Simulation summary

With HSE, we obtain for Sr₄Cd₂Bi₃Sb (No. 8) a mean interatomic distance between antimony and its 2 nearest neighbouring atoms of 3.024 angstrom and a mean interatomic distance between bismuth and its 2 nearest neighbouring atoms of 2.995 angstrom.